Simulation summary

rev-vdW-DF2 run on NF3 on an otherwise clean Rh(111) surface, coverage 1.01 × 10¹⁴ cm⁻², molecular state (remark: at best metastable, as a reacted form is lower in r2SCAN+rVV10) finished: shortest N-Rh bond length between adsorbate and surface = 1.95 Å